First-principles data

* rutile stannic oxide in P42/mnm, gold substitutional on tin, charge -1, spin 1, about D2h symmetry, nucleus: Au with 6 O at 2.13 to 2.16 Å, part of the defect and with the most spin: hybrid DFT (HSE06) (remark: transition-metal guests' couplings missed their lab check; the ground state is unsure; the orbital term is left out, and may be large) principal component of the ¹⁹⁷Au HFC tensor with the smallest absolute value -139 MHz, principal component of the ¹⁹⁷Au HFC tensor with the middle absolute value -142 MHz, ¹⁹⁷Au principal hyperfine coupling constant of largest magnitude -147 MHz, core-polarization term of ¹⁹⁷Au A_iso -93.4 MHz
* diamond cubic Si in Fd-3m, Au on Si's site next to In on Si's site, charge -1, spin 1/2, about Cs symmetry, nucleus: Au with 3 Si at 2.35 to 2.39 Å and 1 In at 2.74 Å, part of the defect, 2.38 Å from the atom with the most spin: hybrid DFT (HSE06) (remark: transition-metal guests' couplings missed their lab check; the orbital term is left out, and may be large) principal component of the ¹⁹⁷Au HFC tensor with the smallest absolute value 1.17 MHz, principal component of the ¹⁹⁷Au HFC tensor with the middle absolute value -51.6 MHz, ¹⁹⁷Au principal hyperfine coupling constant of largest magnitude -61.5 MHz, core-polarization term of ¹⁹⁷Au A_iso -4.67 MHz